Calculated properties

Calculations on C2/m NbSb2(10-1) on R-3m Bi(01-12) with r2SCAN+rVV10 yield a work of separation of 0.578 J/m², a shortest distance across of 3.04 Å and a contact potential of 0.853 eV. Calculations on a film of YSe(100) on TiPtSn(100) with r2SCAN+rVV10 (remark: this method failed a lab check: work of separation) yield a work of separation of 1.54 J/m². Calculations on a film of In(110) on CuMnAs(001) with r2SCAN+rVV10 yield a work of separation of 2.33 J/m², a shortest distance across of 2.61 Å and a contact potential of -0.597 eV. With r2SCAN+rVV10, we obtain for a film of MgF2(110) on AgAlS2(101) a work of separation of 0.496 J/m², a shortest distance across of 1.78 Å and an interface dipole of -0.444 eV. Calculations on HfO2(101) (tetragonal zirconia type) covered by RuAl(110) with r2SCAN+rVV10 (remark: this method failed a lab check: a work of adhesion's change between two substrates) yield a work of separation of 1.46 J/m², a work of adhesion (at most twice the metal's surface energy) of 1.46 J/m² and a contact angle of 117 degrees. Calculations on Bi(0001) on BaO-ended BaZrO3(001) (cubic perovskite structure) with r2SCAN+rVV10 (remark: this method failed a lab check: a work of adhesion's change between two substrates) yield a work of separation of 0.390 J/m², a work of adhesion (at most twice the metal's surface energy) of 0.392 J/m² and a contact angle of 74.9 degrees. With r2SCAN+rVV10, we obtain for Fm-3m CaO(100) on P63/mmc LiNbO2(0001) a work of separation of 1.38 J/m², a shortest distance across of 1.76 Å and an interface dipole of 0.832 eV. With r2SCAN+rVV10, we obtain for a film of YP(100) on IrGe(001) a work of separation of 1.58 J/m², a shortest distance across of 2.35 Å and a contact potential of -0.692 eV. Calculations on a film of SrMg(100) on Ru(10-10) with r2SCAN+rVV10 yield a work of separation of 3.23 J/m², a shortest distance across of 2.53 Å and a contact potential of -1.40 eV. With r2SCAN+rVV10, we obtain for P4/nmm BaZrN2(001) on Im-3 IrP3(100) a work of separation of 1.00 J/m², a shortest distance across of 3.26 Å and an interface dipole of -3.58 eV. With r2SCAN+rVV10, we obtain for Fd-3m TiW(100) [bcc (100)] on 6H SiC(10-10) (remark: this method failed a lab check: work of separation) a work of separation of 4.63 J/m². With r2SCAN+rVV10, we obtain for a film of AgCu2PS4(010) on CuGaS2(101) a work of separation of 0.512 J/m², a shortest distance across of 2.23 Å and an interface dipole of -0.217 eV. With r2SCAN+rVV10, we obtain for a film of TiB(001) on WC(10-10) a work of separation of 4.87 J/m², a shortest distance across of 1.59 Å and a contact potential of -1.89 eV. Calculations on a film of tetragonal ZrO2(100) on AlF3(01-12) with r2SCAN+rVV10 yield a work of separation of 0.547 J/m², a shortest distance across of 2.24 Å and an interface dipole of 0.529 eV. With r2SCAN+rVV10, we obtain for Im-3m W(100) on R-3m PtCoO2(11-20), fit 4 a work of separation of 4.31 J/m², a shortest distance across of 2.00 Å and a contact potential of -0.306 eV. With r2SCAN+rVV10, we obtain for a film of Pd3Sn(100) on TiN(100) a work of separation of 2.25 J/m², a shortest distance across of 2.21 Å and a contact potential of 2.19 eV.